First-principles data

Calculations on a neutral native S interstitial (Sᵢ) in Cd₃Zn₄S₇ [#8] (28-atom supercell, referenced to the pure elements) with LDA (remark: doubtful: it includes the strain energy of another functional's geometry) yield a defect formation enthalpy ΔHf of 1.02 eV.
With PET-OMat-S (machine-learned potential), we obtain for neutral Ga on the Sb site (GaSb) in Hf₃Ti₇Ga₃Sb₃ [#189] (32-atom supercell, referenced to the pure elements) a defect formation enthalpy ΔHf of 0.32 eV.
With r2SCAN+SOC, we obtain for neutral Pt on the Rh site (PtRh) in ScRh₂PtB [#123] (30-atom supercell, referenced to the pure elements) (remark: doubtful: it includes the strain energy of another functional's geometry) a defect formation enthalpy ΔHf of 0.50 eV.
Calculations on a neutral Fe vacancy (VFe) (next to 3 Fe and 7 Ga) in ZrFe₅Ga₇ [#8] (26-atom supercell, referenced to the pure elements) with SevenNet-0 (machine-learned potential) yield a defect formation enthalpy ΔHf of 0.86 eV.
Calculations on a neutral Ge vacancy (VGe) in tetragonal germanium monophosphide (supercell size: 32 atoms, chemical potential limit: Ge-rich) with PET-OMat-S (machine-learned potential) yield a defect formation enthalpy ΔHf of 1.18 eV.
Calculations on a neutral S vacancy (VS) (site 3 of 10) in Hf₂ZrSn₂S₁₀ [#8] (30-atom supercell, referenced to the pure elements) with SG4 (remark: doubtful: it includes the strain energy of another functional's geometry) yield a defect formation enthalpy ΔHf of 1.92 eV.
With MACE-MPA-0 (machine-learned potential), we obtain for a neutral Ge vacancy (VGe) (site 3 of 6) in Ge₆STe₅ [#6] (24-atom supercell, referenced to the pure elements) a defect formation enthalpy ΔHf of 0.52 eV.
Calculations on a neutral O vacancy (site 4 of 4) in WTi2IrO8 [Cmm2] (24-atom cell, from the pure elements) with HSE06 (remark: doubtful: it includes the strain energy of another functional's geometry) yield a defect formation enthalpy ΔHf of 4.22 eV.